PbTi(BO$_{3}$)$_{2}$ (space group R-3) was studied in r²SCAN, where its density-of-states mass of conduction electrons equals 5.7 m_0, its conduction-band effective DOS at 300 K equals 3.4e+20 cm⁻³, its E$_{CB2}$ − E$_{CB1}$ equals 0.06 eV, its valence-band hole effective mass equals 2.7 m_0, its density of states effective mass of holes equals 7.3 m_0 and its effective density of states in the valence band at 300 K equals 4.9e+20 cm⁻³.
Within r²SCAN, ScZn$_{2}$ (space group P6$_{3}$/mmc) is found to have a 11 component of the elastic stiffness tensor in Voigt notation of 173 GPa, a 12 component of the elastic stiffness tensor in Voigt notation of 56.1 GPa, a 13 component of the elastic stiffness tensor in Voigt notation of 49.3 GPa, a 33 component of the elastic stiffness tensor in Voigt notation of 171 GPa and a 44 component of the elastic stiffness tensor in Voigt notation of 58.3 GPa.